Simulation summary

r²SCAN predicts that an In atom (bonded to 5 O; 2.97 Å from the defect) at an O vacancy holding one H (charge -1; as H on metal; the missing O was bonded to 3 In and 1 Ga; nearest metals Ga at 2.0 Å, In at 2.2 Å, In at 2.3 Å, In at 2.7 Å and In at 3.0 Å) in low-density a-InGaZnO4 model with ρ = 5.53 g·cm⁻³ (remark: not checked against measurements; a learned potential made the glass; metals trap two of the electrons, and in HSE06 such forms are almost never as stable as charge +1; without the cell's charged background, about 0.2 eV higher per unit of positive charge; with the core hole its sign may differ) has an initial-state In 1s binding-energy shift (relative to its element's mean in the defect-free film) of -0.20 eV and an initial-state In 1s binding-energy shift (relative to the same atom without the defect) of 0.08 eV.
r²SCAN predicts that an In atom (bonded to 5 O; 2.97 Å from the defect) at interstitial H (charge +1; as a hydroxyl; nearest metals In at 2.6 Å, In at 2.7 Å, In at 2.7 Å, In at 2.8 Å and In at 3.0 Å) in amorphous indium-zinc oxide (5:1 In:Zn) (remark: not checked against measurements; a learned potential made the glass; without the cell's charged background, about 0.2 eV higher per unit of positive charge; with the core hole its sign may differ) has an initial-state In 1s binding-energy shift (relative to its element's mean in the defect-free film) of 0.44 eV and an initial-state In 1s binding-energy shift (relative to the same atom without the defect) of 0.17 eV.